DFT results

r2SCAN meta-GGA predicts that LiTiPd6 in P4/mmm has a formation energy of -0.5 eV per atom. r2SCAN+rVV10 predicts that orthorhombic K3SbS4 has a density of 2.69 g/cm³, an energy above competing phases of -42 meV/atom and a cohesive energy of 3.31 eV/atom. r2SCAN meta-GGA predicts that chalcopyrite CdSiP2 has a shear modulus of 43 GPa and a Young's modulus of 109 GPa. r2SCAN meta-GGA predicts that the (11-21) surface of LuCo3Be2 in P6/mmm has a work function of 4.1 eV. anisotropic Eliashberg theory in r2SCAN predicts that BaAg4Ge2 in Cmmm has a superconducting temperature by anisotropic Eliashberg theory in r2SCAN, with any correction for spin-orbit coupling of 1.3 K. HSE06+D3 gives P4Se3 in Pnma a formation energy of 0.0 eV per atom. r2SCAN+rVV10 gives ZnGa2TeSe3 in P2/m a net magnetic moment of 0.0 μB per atom. r2SCAN meta-GGA predicts that the (20-1) surface of CuGeSiP3 in Cm has a surface energy of 0.8 J/m².